Within harmonic transition-state theory on RPBE//rev-vdW-DF2, the reaction cyclo[CH(CH(CH3)2)CH2CH2CH(CH3)CH2CH2]* → cyclo[C(CH(CH3)2)CH2CH2CH(CH3)CH2CH2]* + H* on Ru(10-15) is found to have a log10(k_rev/s⁻¹) at 300 °C, per site at unit coverages of 5.6 and a log10 of the fraction of gas-phase collisions with the surface that lead to reaction at 300 °C of -15.7. MoO₂Cl* → MoOCl* + O* on Mo(110) precovered with 8.0 O/nm² (in-plane cell area 1.12 nm²) was studied in harmonic transition-state theory on rev-vdW-DF2 (remark: this method missed its lab check on clean surfaces' barriers; the barrier may be too high, as the path starts above the reactants' lowest state; the saddle has no imaginary mode on a rigid slab; the layer rearranges into a higher form than its reference, and a lower one may exist), where its log10(k_rev/s⁻¹) at 300 °C, per site at unit coverages equals 6.8. the cleavage of adsorbed CHCHCCHCHC into adsorbed CCHCHCCHC and one H adatom on the Si-terminated (021) face of TiSi₂ in the C49 structure (lattice constants ordered a < c < b) was studied in harmonic transition-state theory on RPBE//rev-vdW-DF2, where its log10(k_rev/s⁻¹) at 300 °C, per site at unit coverages equals 9.5. Within harmonic transition-state theory on rev-vdW-DF2, the splitting of Mo(PF₃)₄* into Mo(PF₃)₃* and PF₃* on the tetragonal MoSi₂(112) surface with silicon as the outermost layer (remark: this method missed its lab check on barriers) is found to have a log10(k_rev/s⁻¹) at 300 °C, per site at unit coverages of 4.9. Si₃H₈_ad → SiH₃SiHSiH₃_ad + H_ad on RhSi(011) (MnP-type, Si-terminated, axes b < a < c) was studied in harmonic transition-state theory on RPBE//rev-vdW-DF2 (remark: an adsorbate has partly split; it probably has a faster way to split), where its log10(k_rev/s⁻¹) at 300 °C, per site at unit coverages equals 0.9. BC* → B* + C* on Al₃Ti(110) (Al-terminated) was studied in harmonic transition-state theory on r2SCAN+rVV10//rev-vdW-DF2 (remark: the same calculation in rev-vdW-DF2 missed its lab check on barriers; the surface itself rearranges; the saddle has no imaginary mode on a rigid slab), where its log10(k_rev/s⁻¹) at 300 °C, per site at unit coverages equals 8.8. Within harmonic transition-state theory on r2SCAN+rVV10//rev-vdW-DF2, the reaction Al(CH3)* → Al* + CH3* on Al/Ni-terminated NiAl(110) precovered with 12.8 Al per nm² (in-plane cell area 0.94 nm²) (remark: the same calculation in rev-vdW-DF2 missed its lab check on clean surfaces' barriers; the surface itself rearranges) is found to have a log10(k_rev/s⁻¹) at 300 °C, per site at unit coverages of 9.9. Within harmonic transition-state theory on RPBE//rev-vdW-DF2, the surface reaction AlH₂F* → AlHF* + H* on the Al-terminated γ-TiAl(110) surface is found to have a log10(k_rev/s⁻¹) at 300 °C, per site at unit coverages of 9.5 and a log10 of the fraction of gas-phase collisions with the surface that lead to reaction at 300 °C of 0.0. Cl–H bond cleavage in adsorbed HCl on Rh(111), leaving Cl* and H* was studied in harmonic transition-state theory on rev-vdW-DF2 (remark: this method missed its lab check on barriers; no saddle was found on the path), where its log10(k_rev/s⁻¹) at 300 °C, per site at unit coverages equals 1.6 and its log10 of the fraction of gas-phase collisions with the surface that lead to reaction at 300 °C equals 0.0. the reaction C2H6* → 2 CH3* on Si-terminated CoSi2(111) was studied in harmonic transition-state theory on RPBE//rev-vdW-DF2 (remark: only an estimate, as no saddle converged), where its log10(k_rev/s⁻¹) at 300 °C, per site at unit coverages equals -6.3 and its log10 of the fraction of gas-phase collisions with the surface that lead to reaction at 300 °C equals -22.5. the decomposition of adsorbed Al(acac)I2 to adsorbed Al(acac)I plus one I adatom on the Al/Rh termination of RhAl(110) (acac: acetylacetonate) was studied in harmonic transition-state theory on optB88-vdW//rev-vdW-DF2 (remark: the same calculation in rev-vdW-DF2 missed its lab check on barriers; a pose with a barely broken bond is lower; the barrier may be too low, as DFT didn't follow the whole path), where its log10(k_rev/s⁻¹) at 300 °C, per site at unit coverages equals 10.5. Within harmonic transition-state theory on optB88-vdW//rev-vdW-DF2, the reaction SiBr3I* → SiBr3* + I* on Si-terminated tetragonal WSi2(112) (remark: the same calculation in rev-vdW-DF2 missed its lab check on barriers) is found to have a log10(k_rev/s⁻¹) at 300 °C, per site at unit coverages of -0.7 and a log10 of the fraction of gas-phase collisions with the surface that lead to reaction at 300 °C of 0.0.